| crystal | space group | method | result |
|---|---|---|---|
| Sc2InIrO8 | No. 65 | DFT (r2SCAN) | ε2 at 0.5 eV excluding the intraband (Drude) term 6.8; ε2 at 0.75 eV excluding the intraband (Drude) term 6.5; ε2 at 1 eV excluding the intraband (Drude) term 5.0; ε2 at 1.25 eV excluding the intraband (Drude) term 7.4; ε2 at 1.5 eV excluding the intraband (Drude) term 12; ε2 at 2 eV excluding the intraband (Drude) term 9.7 |
| TaNi2Te2Se | No. 11 | r²SCAN+rVV10 | ε2 at 3 eV excluding the intraband (Drude) term 10; ε2 at 5 eV excluding the intraband (Drude) term 7.9 |
| HoPdTl | No. 189 | DFT (r2SCAN) | ε2 at 0.5 eV excluding the intraband (Drude) term 33; ε2 at 0.75 eV excluding the intraband (Drude) term 31; ε2 at 1 eV excluding the intraband (Drude) term 37; ε2 at 1.25 eV excluding the intraband (Drude) term 24; ε2 at 1.5 eV excluding the intraband (Drude) term 25; ε2 at 2 eV excluding the intraband (Drude) term 19 |
| Sc3PdIn3Ge2 | No. 189 | DFT (r2SCAN) | ε2 at 0.5 eV excluding the intraband (Drude) term 21; ε2 at 0.75 eV excluding the intraband (Drude) term 20; ε2 at 1 eV excluding the intraband (Drude) term 25; ε2 at 1.25 eV excluding the intraband (Drude) term 23; ε2 at 1.5 eV excluding the intraband (Drude) term 23; ε2 at 2 eV excluding the intraband (Drude) term 23 |
| Mg2TiPd3 | No. 65 | DFT (r2SCAN) | ε2 at 0.5 eV excluding the intraband (Drude) term 62; ε2 at 0.75 eV excluding the intraband (Drude) term 39; ε2 at 1 eV excluding the intraband (Drude) term 28; ε2 at 1.25 eV excluding the intraband (Drude) term 20; ε2 at 1.5 eV excluding the intraband (Drude) term 20; ε2 at 2 eV excluding the intraband (Drude) term 17 |
| Ba2Cu7Al12 | P-6 | DFT (r2SCAN) | ε2 at 3 eV excluding the intraband (Drude) term 14; ε2 at 5 eV excluding the intraband (Drude) term 4.9 |
| Pt2Cu2ZnGa2 | C2/m | DFT (r2SCAN) | ε2 at 0.5 eV excluding the intraband (Drude) term 70; ε2 at 0.75 eV excluding the intraband (Drude) term 47; ε2 at 1 eV excluding the intraband (Drude) term 29; ε2 at 1.25 eV excluding the intraband (Drude) term 21; ε2 at 1.5 eV excluding the intraband (Drude) term 18; ε2 at 2 eV excluding the intraband (Drude) term 14 |
| PrMg2Cu9 | No. 194 | DFT (r2SCAN) | ε2 at 3 eV excluding the intraband (Drude) term 8.5; ε2 at 5 eV excluding the intraband (Drude) term 6.1 |
| Ba2Cu3InGe4 | No. 115 | DFT (r2SCAN) | ε2 at 0.5 eV excluding the intraband (Drude) term 66; ε2 at 0.75 eV excluding the intraband (Drude) term 26; ε2 at 1 eV excluding the intraband (Drude) term 16; ε2 at 1.25 eV excluding the intraband (Drude) term 12; ε2 at 1.5 eV excluding the intraband (Drude) term 12; ε2 at 2 eV excluding the intraband (Drude) term 14 |
| SrLa2P | No. 160 | r²SCAN+rVV10 | ε2 at 0.5 eV excluding the intraband (Drude) term 32; ε2 at 0.75 eV excluding the intraband (Drude) term 41; ε2 at 1 eV excluding the intraband (Drude) term 24; ε2 at 1.25 eV excluding the intraband (Drude) term 19; ε2 at 1.5 eV excluding the intraband (Drude) term 13; ε2 at 2 eV excluding the intraband (Drude) term 7.7 |
| CaV2Ru3 | No. 123 | DFT (r2SCAN) | ε2 at 3 eV excluding the intraband (Drude) term 25; ε2 at 5 eV excluding the intraband (Drude) term 8.9 |
| Ni2SiP | No. 59 | DFT (r2SCAN) | ε2 at 0.5 eV excluding the intraband (Drude) term 80; ε2 at 0.75 eV excluding the intraband (Drude) term 26; ε2 at 1 eV excluding the intraband (Drude) term 18; ε2 at 1.25 eV excluding the intraband (Drude) term 14; ε2 at 1.5 eV excluding the intraband (Drude) term 14; ε2 at 2 eV excluding the intraband (Drude) term 13 |
| Ca2Rh12Si7 | No. 147 | DFT (r2SCAN) | ε2 at 3 eV excluding the intraband (Drude) term 13; ε2 at 5 eV excluding the intraband (Drude) term 6.6 |
| LaPt4Au | No. 216 | DFT (r2SCAN) | ε2 at 3 eV excluding the intraband (Drude) term 18; ε2 at 5 eV excluding the intraband (Drude) term 8.9 |
| Ca5YAu6 | Immm | DFT (r2SCAN) | ε2 at 0.5 eV excluding the intraband (Drude) term 54; ε2 at 0.75 eV excluding the intraband (Drude) term 15; ε2 at 1 eV excluding the intraband (Drude) term 7.3; ε2 at 1.25 eV excluding the intraband (Drude) term 5.0; ε2 at 1.5 eV excluding the intraband (Drude) term 4.1; ε2 at 2 eV excluding the intraband (Drude) term 3.1 |
| Ba2Pd6BSb | No. 166 | DFT (r2SCAN) | ε2 at 3 eV excluding the intraband (Drude) term 7.9; ε2 at 5 eV excluding the intraband (Drude) term 5.4 |